DFT results

Compound	Space group	Theory	Effective density of valence states at 300 K [per cm³]	Distance to the next valence band of its spin [eV]	Distance to the valence top of the other spin [eV]
Mn<sub>3</sub>Cr<sub>3</sub>W<sub>2</sub>O<sub>16</sub>	P1	r2SCAN+U	8e+19	0.36	1.64